Computed values

PBE+rVV10L run on PtAu [No. 166] finished: density of electronic states g(E) within roughly 0.2 eV on either side of the Fermi level = 0.602 states/eV per atom, avg. Fermi velocity vF = 6.241 10⁵ m/s
DFT-PBE run on TaNbC [No. 164] finished: unit-cell parameter a = 3.131 Å, unit-cell parameter c = 9.945 Å, theoretical density = 11.24 g/cm³, average distance from each atom to its closest neighbor = 2.196 Å, shortest bond length from C to its first coordination sphere = 2.192 Å, maximum first-shell C–neighbour separation r_max = 2.202 Å
DFT (LDA) run on Mn₂IrCoGe₂ [No. 187] finished: net magnetic moment μ = 0.91 μB per atom
DFT-PBEsol run on Si₂C₃ [No. 119] finished: calculated minimum direct energy gap = 1.440 eV